When Ga substituting for Al in ScAgZnAl (F-43m) (1 in 8) is calculated with vdW-DF3-opt1, the DOS near EF (about ±0.4 eV) is 0.325 states/eV per atom.
We ran r2SCAN+rVV10 on a neutral Si-on-Sn antisite (next to 1 C) in Sn2Si4C3Ge3 (Pm) (24-atom cell, from the pure elements) and found that its formation enthalpy is -0.84 eV.
When Po2Bi2S (R-3m) is calculated with HSE06+D3, the computed band gap is 0.23 eV.
We ran MACE-MPA-0 (machine-learned potential) on CuAg2InTiSe4 (P-42m) and found that its highest phonon frequency at q = 0 for the cell used in the calculation is 277.9 cm^-1.
We ran LDA on ScHfZr6 (P-6m2) and found that its DOS near EF (about ±0.4 eV) is 1.048 states/eV per atom.
We ran r²SCAN on the (101) surface of FeBi2 (I4/mcm) (8.7-Å-thick slab) and found that its DOS near EF (about ±0.2 eV) is 0.720 states/eV per atom, its spin polarization near the Fermi level is -40.19 % and its largest atomic spin magnetic moment is 2.882 μB.
When the (010) surface of BaSn5Te6 (C2/m) (6.8-Å-thick slab) is calculated with HSE06 (remark: doubtful), the vacuum work function is 4.70 eV.
When the (001) surface of Hf4AuS8 (F-43m) (5.2-Å-thick slab) is calculated with PBEsol, the DOS near EF (about ±0.2 eV) is 0.498 states/eV per atom.